Calculated properties

Q: What does r2SCAN on HSE06 geometries give for a Cu_Hf center in hafnon (hafnium orthosilicate) (charge +1, spin 2, about C1 symmetry, nucleus: O with 1 Si at 1.71 Å and 1 Hf at 2.39 Å, 2.45 Å from the atom with the most spin) (remark: a lower, rearranged state exists)?
A: The ¹⁷O C_Q is -11.5 MHz and the spin density integrated over the atom's Voronoi cell is 0.755 electrons.

Q: What does r2SCAN+rVV10 give for AlInSe₂Te monolayer (α-In₂Se₃ type, Se-Al-Te-In-Se bottom to top) (polar form with its fourfold metal at the bottom, uniform polarization reversal at fixed lattice, starting from fourfold metal below and sixfold above, s = path length over all atoms) (remark: not checked against measurements)?
A: The change in electrostatic potential from the vacuum below to the vacuum above at s = 5.06 Å along the path is 1.29 V.

Task: estimate the BEEF-vdW on rescaled rev-vdW-DF2 geometries result for P diffusion toward the surface at the Si-terminated (021) face of C49-phase TiSi₂ (axes a < c < b, 1.2 P atoms/nm², from its most stable site up to 2.37 Å deep to that on the surface) (remark: not checked against measurements; the real surface would probably be partly covered by its own adatoms; a host atom moved far off its site; metastable, as a structure with a displaced host atom lies over 1 eV lower; the saddle leads to a state with a displaced host atom; not the effective barrier, as the route passes a lower minimum that would trap the atom).
Answer: transition-state energy relative to the initial state, excluding zero-point energy 0.05 eV

Task: estimate the HSE06 ΔSCF on r2SCAN+rVV10 geometries result for an O atom (in C6H15O3Ti; bonded to C and Ti) of the adsorbed product of the step O-Ti(OiPr)3* + H2O → O-Ti(OH)(OiPr)2* + iPrOH (earlier: Ti(OiPr)4 binds at O-H and loses OiPr as iPrOH) on InGaZnO₄ (amorphous, 6.9 surface OH per nm²) (surface coverage 0.86 nm⁻²) (remark: its lab check passed, but had no case like this; one small patch, and a learned potential made the glass; the surface is metastable, as it has a lower form; the product may have lower forms).
Answer: O 1s binding energy (referenced to the vacuum level of the adsorbate-free surface, calibrated to one measured line) 535.92 eV and ΔBE(O 1s) vs. the substrate peak 1.39 eV

Q: What does r²SCAN give for interstitial Co in monoclinic HfO2 (space group P21/c) (charge -1) (remark: such values missed their lab check, which had only other elements; the frozen core may make Hf's shifts 10 to 20% too large)?
A: The initial-state chemical shift of the hafnium 4f binding energy, referenced to the perfect host, for the atom with the 3rd highest value among 3 distinct kinds located 2.6 Å from the centre of the defect is -0.62 eV, the initial-state Hf 4f core-level shift (ΔBE) from pristine bulk for one atom in the shell 2.6 Å from the defect center, ranked 2nd of the shell's 3 site classes by decreasing value is -0.41 eV, the initial-state Hf 4f core-level binding-energy shift relative to the perfect crystal (single atom 2.6 Å from the defect center, highest value among 3 inequivalent sites at that distance) is -0.35 eV, the initial-state ΔE_B(Hf 4f), defective minus perfect crystal, for a single atom 2.7 Å from the defect centre (lower signed value of 2 site types there) is -0.57 eV, the Hf 4f BE(defective) − BE(pristine), initial state only, single atom, higher-valued of 2 kinds of site at 2.7 Å from the defect centre is -0.50 eV and the initial-state Hf 4f BE shift vs. pristine bulk (one atom, 2.9 Å from defect center) is -0.07 eV.

Q: What does transition-state theory with Eckart tunneling on ωB97M-V//ωB97X-D3(BJ) give for the gas-phase protolysis SiCl(CH3)3 + CH3CH2OH → SiCl(CH3)2(OCH2CH3) + CH4 (remark: this method missed its lab check on rates)?
A: The log10 of the per-collision reaction probability at 100 °C in the high-pressure limit is -27.0, the log10 of the per-collision reaction probability at 200 °C in the high-pressure limit is -22.6, the log10 of the per-collision reaction probability at 300 °C in the high-pressure limit is -19.7 and the log10 of the per-collision reaction probability at 400 °C in the high-pressure limit is -17.6.

Task: estimate the HSE result for the (Be_Si–Oᵢ) defect complex in 4H-silicon carbide (4H polytype, charge -1, spin 1/2, on the quasi-cubic site of Si, about Cs symmetry, nucleus: Be with 1 O at 1.78 Å and 3 C at 1.82 to 1.92 Å, part of the defect, 2.47 Å from the atom with the most spin).
Answer: ⁹Be hyperfine tensor principal value of least absolute size -0.32 MHz, intermediate-magnitude principal ⁹Be hyperfine value -0.83 MHz and largest in absolute value of the three ⁹Be principal hyperfine couplings -2.46 MHz

Task: estimate the TASK on r2SCAN geometries result for bulk InSb (F-43m) in which 6.25% of the indium sites are occupied by silicon (impurity density 9.0×10²⁰ cm⁻³) (non-SOC calculation, ordered array of charge-neutral dopants, undoped r2SCAN+rVV10 cell parameters) (remark: the same calculation in HSE06 missed its lab check; the sampled k-points may miss some valleys).
Answer: m*_opt (electrons) 0.218 m_0 and unscreened free-carrier plasma energy 2.39 eV

Task: estimate the HSE result for a Si_Y center in cubic yttria (Y sublattice position coordinated by 6 O atoms, mean separation 2.28 Å, total spin magnetization 0 μB (charge state -1), 1 μB (charge state -2), metastable state of the -2 defect) (remark: it has rearranged away from the named sites; the host also self-traps holes; such values missed their lab check).
Answer: full width at half maximum of the emission band at 0 K for hole capture at charge -2 0.55 eV

Task: estimate the HSE06 on r2SCAN+rVV10 geometries result for calcium and tin co-doped zinc blende AlN, 12.5 at.% Ca and 12.5 at.% Sn on the cation sublattice (zero pressure, one Al₃₆Ca₆Sn₆N₄₈ SQS) (remark: not checked against measurements).
Answer: E − E_wz 42.4 meV per formula unit

Q: What does TASK give for Ti on Ga's site with added H near the interface of amorphous Al2O3 on β-Ga2O3(-201) (depth 2.3 Å in β-Ga₂O₃ (from interface 1)) (remark: one site in one model; its depth differs with its charge; not checked against measurements)?
A: The (+2/+1) charge-state transition level above the valence-band edge of β-Ga₂O₃ is 3.15 eV and the (+1/-1) charge-state transition level above the valence-band edge of β-Ga₂O₃ is 3.81 eV.

Task: estimate the r2SCAN+rVV10 result for the Pt(111)/wz-Al₀.₆₇Sc₀.₃₃N(0001)/Pt(111) heterostructure under short-circuit conditions (8 cation planes thick, ordered alloy with zigzag chains of the rarer cation, fcc Pt strained to fit the film, abrupt single-domain model, polarized from bottom to top, with one added H atom in the layer of cation plane 5 from the bottom, one per 55 Å², neutral cell) (remark: not checked against measurements).
Answer: incorporation energy of the added H relative to H₂ at 0 K, uncorrected 0.53 eV, ΔN_e (Bader, defect to bottom electrode's own atoms) 0.14, defect-induced change in total Bader electron population of the top electrode's host atoms 0.22 and Bader charge of the added H 0.36 e